| Formula | Symmetry | System | Method | Sn IS vs. CaSnO3 or SnO2 [mm/s] | ΔEQ(Sn) [mm/s] | Vzz at the Sn nucleus [×10²¹ V/m²] | (Vxx − Vyy)/Vzz at the Sn site |
|---|---|---|---|---|---|---|---|
| SrAg2SnF8 | P2/m | Sn-119 Mossbauer data | r²SCAN | -0.21 | -0.99 | 11.9 | 0.17 |
| PrRuSn | Pnma | Sn-119 Mossbauer data | r²SCAN | 1.70 | -0.93 | 10.4 | 0.70 |
| Y3PdSn3Ge2 | P-62m | Sn-119 Mossbauer data | r²SCAN | 2.12 | 1.08 | -12.7 | 0.36 |
| NaScSnCl6 | P-31c | Sn-119 Mossbauer data | r2SCAN+rVV10 | 4.37 | -0.04 | 0.47 | 0.00 |
| AuSn2As | R-3m | Sn-119 Mossbauer data | r²SCAN | 2.51 | 0.16 | -1.96 | 0.00 |
| SrPtSn | Pnma | 119Sn Mössbauer spectrum | r²SCAN | 1.84 | -0.67 | 7.21 | 0.87 |
| U2Co2Sn | P4/mbm | 119Sn Mössbauer spectrum | r²SCAN | 1.73 | -0.75 | 9.01 | 0.00 |
| USnS4 | C2/m | Sn-119 Mossbauer data | r2SCAN+rVV10 | 3.54 | 0.15 | -1.62 | 0.95 |